According to optPBE-vdW, CaSiF6 (R-3) has a heat of formation of -3.62 eV atom⁻¹. Experiment gives CaSiF6 (tetragonal) a formation enthalpy of -2824 kJ/mol (298.15 K).
According to MS-B86bl, ZrTi2N (Cmmm) has a heat of formation of -0.97 eV atom⁻¹.
At the PET-OMat-S (machine-learned potential) level, cubic Al3Pu shows a heat of formation of -0.32 eV atom⁻¹. Measurements on Al3Pu (phase not stated) find a formation enthalpy of -0.4685 eV/atom.
At the PET-OMat-S (machine-learned potential) level, PbCoFe14 (Cmmm) shows a heat of formation of 0.14 eV atom⁻¹.